Computed values

When a (100)-oriented surface of NiSi₂P₃ (No. 44) (5.2 Å film) is calculated with MACE-MPA-0 (machine-learned potential), the surface energy per unit area is 0.81 J/m².

We ran PBEsol+D3(BJ) on the (100) surface of SrAg2GaGe (I4mm) (9.0 Å film) (remark: doubtful: it includes the strain energy of another functional's geometry) and found that its surface energy per unit area is 1.36 J/m².

When Cd_Tl in AgTl₂CrCl₆ (No. 12) (1 in 8) is calculated with HSE06, the calculated largest eigenvalue gap in the neighborhood of the Fermi level is 1.611 eV, the calculated occupied-unoccupied gap is 0.070 eV, the total spin moment per cell is 13 μB and the maximum spin magnetic moment on a single atom is 3.300 μB.

We ran EAM (force field) on Pd5Au (Cmmm) and found that its isotropic shear modulus μ (Hill approximation) is 43.19 GPa, its modulus of elasticity (Hill average) is 120.2 GPa, its polycrystalline Poisson's ratio ν (Hill average) is 0.392, its polycrystalline longitudinal sound velocity is 4.260 km s⁻¹, its transverse elastic wave velocity in the polycrystal is 1.797 km s⁻¹ and its Debye temperature derived from elastic moduli is 244.8 K.

We ran MACE-MPA-0 (machine-learned potential) on In₅AlP₂As₄ (No. 156) and found that its isotropic shear modulus μ (Hill approximation) is 25.30 GPa, its modulus of elasticity (Hill average) is 66.52 GPa, its C11 is 93.90 GPa, its C12 is 49.52 GPa, its C13 is 33.88 GPa and its C33 is 116.6 GPa.

We ran rVV10 on an isolated sheet of TiSTe (No. 166) (1 layer) (remark: doubtful) and found that its E_vac − EF is 4.77 eV.

We ran OFR2 on CaCuAs (No. 189) and found that its calculated bandgap energy is 0.00 eV.

When Cd_Ag in YAgS₂ (No. 156) (1 in 9) is calculated with TASK, the calculated largest eigenvalue gap in the neighborhood of the Fermi level is 3.151 eV and the calculated occupied-unoccupied gap is 0.000 eV.

When Pd_Cu (site 1 of 2) in ordered Cu₃In₀.₅Ga₀.₅ (No. 187) (1 in 36) is calculated with HSE06 (remark: doubtful: it includes the strain energy of another functional's geometry), the ΔE_sub is -1.09 eV.

We ran r2SCAN+SOC on Te substituting for Se in Sc5SeS4 (R-3m) (1 in 4) (remark: doubtful: it includes the strain energy of another functional's geometry) and found that its ΔE_sub is 1.37 eV.

We ran PBEsol on a (110)-cut slab of Cs₂NaTiBr₆ (about 8 Å thick, with I for the outermost Br) and found that its nearest-neighbor distance averaged over all atoms is 2.858 Å, its distance between the outermost atomic planes is 7.717 Å and its distance from a substituent to the closest unsubstituted atom of the slab is 2.673 Å.

When V_Ta⁰ in Ta₂NbO₆ (No. 136) (36-atom cell, from the pure elements) is calculated with PET-OMat-S (machine-learned potential), the defect formation enthalpy ΔHf is 1.79 eV.

When Sn_In in La₂Ag₄InGa₃ (No. 115) (1 in 4) is calculated with r2SCAN, the ΔE_sub is -0.15 eV.

We ran r2SCAN on a (001)-oriented surface of Y₃Pt (No. 62) (12.9 Å film) and found that its surface energy per unit area is 1.22 J/m².

When the (100) surface of MgAgCu2 (I-4m2) (5.8 Å film) is calculated with MACE-MPA-0 (machine-learned potential), the surface energy per unit area is 1.00 J/m².

We ran vdW-DF2 on RhPdZnGa (No. 99) and found that its electronic DOS in a window of about ±0.4 eV centered on the Fermi energy is 0.358 states/eV per atom.

When Ca substituting for Ba in Ba2LaRuO6 (R-3) (1 in 6) is calculated with r2SCAN (remark: not the ground state; doubtful: a label or description may not fit the structure that was computed), the mean dopant-site bond length (CN = 9) is 2.770 Å.

When a (101̄0)-oriented surface of La₂Sc (No. 155) (5.3 Å film) is calculated with HSE12s+SOC, the electronic DOS in a window of about ±0.2 eV centered on the Fermi energy is 1.123 states/eV per atom.

When Zr₆N₂O (No. 58) is calculated with MACE-MPA-0 (machine-learned potential), the bulk modulus B0 is 164 GPa.

We ran HSEsol on V_Si⁰ in CaZnSi (No. 194) (24-atom cell) and found that its electronic DOS in a window of about ±0.4 eV centered on the Fermi energy is 0.292 states/eV per atom.

When a (110)-oriented surface of TiV₂Mo (No. 216) (4.3 Å film) is calculated with HSE06 (remark: doubtful: it includes the strain energy of another functional's geometry), the surface energy per unit area is 2.41 J/m².

We ran r2SCAN on MoNiAu₂ (No. 99) and found that its V/N is 15.1 Å^3/atom.

When V_Se⁰ (next to 3 Mo) in W₃MoSe₄Te₄ (No. 187) (48-atom cell) is calculated with r2SCAN+rVV10, the average outward displacement of the defect's nearest neighbors is -0.019 Å and the maximum host-atom displacement is 0.066 Å.

We ran PBEsol on V_Al⁰ (14-fold site) in Ti₂Co₄Al₃ (No. 164) (36-atom cell, from the pure elements) and found that its defect formation enthalpy ΔHf is 1.64 eV.